rev-vdW-DF2 predicts that the reaction H2* → 2 H* on Ni-terminated δ-Ni2Si(100) (axes b < a < c) precovered with 13.4 Si per nm² (simulation cell of 1.05 nm² in the surface plane) (remark: this method missed its lab check on clean surfaces' barriers) has an activation barrier from the adsorbed reactant of 0.75 eV and an energy of the transition state relative to the gas-phase reactant of 0.67 eV.

rev-vdW-DF2 on r2SCAN+rVV10 geometries predicts that the reaction Si-C + HCl → Si-Cl + H-C of one molecule with one Si-C bond in amorphous Si40O40N18C10H14 cell representing SiOCN with 11 at.% H (for the bond that gave the lowest TS in the search) (remark: barely checked against measurements; the glass is a bond-switching model; probably about 0.2 eV too low, to judge by coupled cluster on molecules; a higher saddle may lie on the way) has an activation barrier (from the molecule's lowest state beside the bond) of 0.86 eV.

r2SCAN+rVV10 gives strontium and germanium co-doped AlN, hexagonal BN-like polymorph with planarity enforced, 8.33% and 8.33% of cation sites respectively (relaxed lattice parameters and positions (zero stress), one Al40Sr4Ge4N48 SQS, no configurational averaging) a volume per cation site of 21.14 Å³ and a c/a ratio of 1.271.

r²SCAN gives a Zn atom (bonded to 4 O; 3.47 Å from the defect) at interstitial H (charge -1; as H on metal; nearest metals Zn at 1.7 Å, Zn at 1.7 Å, Zn at 2.9 Å, Zn at 3.1 Å and Zn at 3.2 Å) in amorphous In-Zn-O with In:Zn = 1:5 (remark: such values missed their lab check; a learned potential made the glass; usually not the lowest form at this charge; the sign means little, as η is near 1) a quadrupole coupling C_Q of ⁶⁷Zn of -17.0 MHz and a field-gradient asymmetry η of 0.93.

PBEsol on r2SCAN geometries gives Pt migration by the vacancy mechanism in OsAl (Pm-3m) (on Al's site, paired with a vacancy of Al) (remark: not checked against measurements; a lower, disordered structure isn't counted; an upper bound; activation energies built on it missed their lab check) a migration barrier (in all three dimensions) of 4.31 eV and a top of the highest hop in which the guest moves (above the lowest guest-vacancy pair) of 1.68 eV.

r²SCAN gives tungsten monocarbide (#187) (isostructural with WC, tensile axis [0001], superposed isotropic pressure held at 4 GPa, remaining stresses relaxed, stress and strain with respect to the hydrostatically compressed crystal) (remark: past the first instability in r2SCAN) a volume change (at 15% tensile strain) of 10.0 %, a volume change (at 17.5% tensile strain) of 11.8 %, a volume change (at 20% tensile strain) of 13.4 %, a volume change (at 22.5% tensile strain) of 14.7 %, a volume change (at 25% tensile strain) of 16.0 % and a volume change (at 27.5% tensile strain) of 17.3 %.

r²SCAN predicts that Ta on Nb's site in NbB2 (P6/mmm) (remark: not checked against measurements; the ideal crystal is unstable in this method) has a solution energy (against bulk Ta and bulk Nb) of 0.19 eV.

r2SCAN+rVV10 predicts that the band of the symmetric B-Cl stretch of Cl bonded to B (mixed with the Si-B stretch of B bonded to two Cl and Si; the higher in wavenumber of 2 such; one mode per cell) at the reacting site after the step Si-H* + BCl3 → Si-BCl2* + HCl on H/Si(100)-(2×1) at 1 ML coverage (one H on each dimerized Si) (lateral cell size 1.2 nm²) (remark: the product may have lower forms) has a mean length of the stretching bonds of 1.750 Å, a Cartesian force constant between the bond's two atoms (along the bond) of 17.0 eV/Å² and a share of the named motion in the band of 46 %.

transition-state theory with Eckart tunneling on PBE0-D3(BJ)//ωB97X-D3(BJ) predicts that the gas-phase insertion Sn(CH3)4 + GeH2 → Sn(GeH2CH3)(CH3)3 (remark: the same calculation in ωB97M-V missed its lab check on rates; may be far slower at low pressure) has a log10 of the rate constant in cm³ molecule⁻¹ s⁻¹ (100 °C, high-pressure limit) of -13.4, a log10 of the rate constant in cm³ molecule⁻¹ s⁻¹ (200 °C, high-pressure limit) of -13.4, a log10 of the rate constant in cm³ molecule⁻¹ s⁻¹ (300 °C, high-pressure limit) of -13.4 and a log10 of the rate constant in cm³ molecule⁻¹ s⁻¹ (400 °C, high-pressure limit) of -13.4.

r2SCAN+rVV10 predicts that a cluster of 3 rhenium atoms on the molybdenum (110) surface with half a monolayer of oxygen ordered (2×1) in threefold hollow sites (most stable structure found, including reactions with the surface) (remark: this method missed its lab check; it reacts with the surface, and a lower structure may well be missing) has a binding energy per atom against isolated adatoms (positive if bound) of 1.45 eV, an energy per atom relative to the bulk metal of 1.75 eV and a binding energy per atom against free atoms (positive if bound) of 6.21 eV.

r2SCAN+rVV10 gives Br2 adsorbate on a bare m-ZrO2(-111) slab (molecular adsorbate, areal density 0.75 nm⁻²) (remark: at best metastable, as a reacted form is lower in r2SCAN+rVV10) a shortest bond from adsorbate Br to surface Zr of 2.77 Å and a largest change in Br-Br bond length on adsorption of 0.085 Å.

HISS gives O_i in a-Ga-Zn-O (Ga:Zn = 1:2) (site hosting a peroxide anion at net defect charge 0, cation–O distances 1.86 Å (Ga) and 2.09 Å (Zn) for one atom, 1.91 and 2.12 Å (both Zn) for the other) (remark: a learned potential made the glass; not checked against measurements, and a related check on crystals missed; a single hole may be bound too weakly; one site in one model; includes a lasting rearrangement of the glass; a lower form of another sort isn't counted) a transition level below conduction band (0/-1) of 1.36 eV, a transition level below conduction band (-1/-2) of 2.04 eV, a transition level above valence band (0/-1) of 2.30 eV and a transition level above valence band (-1/-2) of 1.61 eV.

HSE06 on r2SCAN geometries gives an In atom (bonded to 6 O; 3.02 Å from the defect) at interstitial H (charge +1; as a hydroxyl; nearest metals Zn at 2.6 Å, In at 2.6 Å, In at 2.7 Å, In at 2.7 Å and In at 2.8 Å) in amorphous In-Ga-Zn oxide (In:Ga:Zn = 5:1:3) (remark: such values missed their lab check, which had only other elements; a learned potential made the glass) a quadrupole coupling C_Q of ¹¹⁵In of 147 MHz.

HSE06 gives interstitial F in Al2SbAs (P-4m2) (an ordered alloy) (remark: not converged with the cell's size; a lower state may be missing; spin-orbit coupling matters here, and is left out; a charge may not be stable; this method missed its lab check) a transition level above valence band (+1/0) of 0.17 eV, a transition level below conduction band (+1/0) of 1.17 eV, a transition level above valence band (0/-1) of 0.26 eV and a transition level below conduction band (0/-1) of 1.08 eV.

HSE06-D3(BJ)//r2SCAN+rVV10 predicts that the etch step *TiCl2 + HCl(g) → *TiCl2-Cl + H (on 1 O), where Cl is shared with Ti (HCl splitting its H-Cl bond) on chlorinated rutile TiO2(110), with 2.6 terminal Cl and 2.6 bridging Cl per nm² (at a site where one Ti atom starts bonded to O at 1.83, O at 1.84, O at 1.96, O at 2.01, Cl at 2.47, Cl at 2.50 Å, 1.15 nm² cell) (remark: not checked against measurements; includes the strain of a crowded layer; other bonds change too; sensitive to the slab's thickness; the product isn't quite the equation's) has a reaction energy (from the separated reactants to the product) of -0.34 eV.

r2SCAN+rVV10 gives one P atom on free-standing monolayer h-BN with a single-ring six-atom nanopore (where it comes down on the surface) a distance from the sheet's mid-plane of 0.01 Å, a Bader charge of P of 0.47 e, a magnetic moment in the PAW sphere of P of 0.35 μB, a shortest distance from the guest P to the sheet's N of 1.75 Å, a shortest distance from the guest P to the sheet's B of 2.02 Å and a largest displacement of an atom of the sheet of 0.37 Å.

ωB97X-D3(BJ) gives the gas-phase reaction of Sc(N(CH3)2)3 with OH to form Sc(CH3NCH2)(N(CH3)2)2 and H2O a Hirshfeld charge on the Sc in the first product of 0.60 e, a O-H distance (new bond in the second product) of 0.96 Å, a O-H Mayer bond order (new bond in the second product) of 1.00 and a Hirshfeld charge on the O in the second product of -0.33 e.

LAK on r2SCAN geometries gives a hydroxyl's O at interstitial H (charge -1; with two electrons trapped on metals) in amorphous In-Ga-Zn oxide (In:Ga:Zn = 2:1:2) (remark: such values missed their lab check; a learned potential made the glass; most sites may ionize in a larger cell; some sites aren't minima in HSE06; most sites include a lasting rearrangement of the glass; most sites are probably less stable than at charge +1) a size of the quadrupole coupling C_Q of ¹⁷O (mean over the 7 sites where it's bonded to 2 In and 1 Zn) of 5.23 MHz and a size of the quadrupole coupling C_Q of ¹⁷O (mean over the 6 sites where it's bonded to 1 In and 2 Zn) of 6.15 MHz.

LAK on r2SCAN geometries gives heavily doped SiGe (F-43m) with 1.56% substitution of Ge by Mg ([Mg] = 3.7×10²⁰ cm⁻³) (ordered alloy, periodically repeated neutral dopants, lattice constants fixed at the undoped r2SCAN values, no SOC) (remark: not checked against measurements; its carriers are neither clearly free nor bound; the valence band edge is ill-defined) a shift on doping of the lowest level into which the valence band edge splits (minority spin) of -0.225 eV, a spectral weight of the lowest level into which the valence band edge splits (minority spin) of 49 %, a shift on doping of the second-lowest level into which the valence band edge splits (minority spin) of 0.339 eV and a spectral weight of the second-lowest level into which the valence band edge splits (minority spin) of 50 %.

DD-PBE0 on HSE06 geometries predicts that N on O's site next to a vacancy of Al in theta-Al2O3 (C2/m) (charge -2, spin 1, on the Al site with 4 O at a mean 1.77 Å and the O site with 3 Al at a mean 1.83 Å, about Cs symmetry, nucleus: Al with 6 O at 1.81 to 2.08 Å, part of the defect, 6.33 Å from the atom with the most spin) (remark: the isotropic part lacks core polarization) has an isotropic ²⁷Al hyperfine coupling a of 0.00 MHz and an axial ²⁷Al hyperfine coupling b (A∥ = a + 2b) of 0.07 MHz.

HSE06 on r2SCAN geometries gives an O atom (bonded to 2 Ga and 1 Zn; 2.74 Å from the defect) at an O vacancy holding two H (charge 0; as two H on metals; the missing O was bonded to 3 Ga; nearest metals Ga at 1.7 Å, Ga at 1.9 Å, Ga at 2.0 Å, Ga at 3.2 Å and Zn at 3.2 Å) in amorphous Ga-Zn-O with Ga:Zn = 5:1 (remark: such values missed their lab check; a learned potential made the glass; includes a lasting rearrangement of the glass) a quadrupole coupling C_Q of ¹⁷O of 6.72 MHz.

HSE06 gives a Ga vacancy near the interface of pseudomorphic Al0.25Ga0.75N on GaN(0001) (6.1 Å into the Al0.25Ga0.75N from interface 2, the N face, (000-1), of GaN against Al0.25Ga0.75N, at a site bonded to 4 N) (remark: one site in one model; the defect moves or rebonds away from this site; includes a wider rearrangement of the stack; a broken-symmetry spin state; this method missed its lab check) an effective correlation energy U (charge +1) of 0.04 eV.

transition-state theory with Eckart tunneling on r2SCAN-D4//ωB97X-D3(BJ) gives the gas-phase reaction Mo(CH2CHCH2)Cp(CO)2 + GeH4 → MoHCp(CO)2 + GeH3CH2CHCH2 (remark: not checked against measurements) a log10 of the rate constant in cm³ molecule⁻¹ s⁻¹ (100 °C, high-pressure limit) of -37.3, a log10 of the rate constant in cm³ molecule⁻¹ s⁻¹ (200 °C, high-pressure limit) of -32.2, a log10 of the rate constant in cm³ molecule⁻¹ s⁻¹ (300 °C, high-pressure limit) of -28.9 and a log10 of the rate constant in cm³ molecule⁻¹ s⁻¹ (400 °C, high-pressure limit) of -26.6.

r2SCAN+rVV10 gives Sr,Mo-codoped polar orthorhombic ZrO2 (Pca2₁) with 6.25% Sr and 6.25% Mo on the cation sites (fully relaxed, one Zr28Sr2Mo2O64 SQS, lowest unconstrained polarization switching pathway found for 32 f.u.) a volume per cation site (at the transition state) of 34.72 Å³ and a calculated band gap (at the transition state) of 2.36 eV.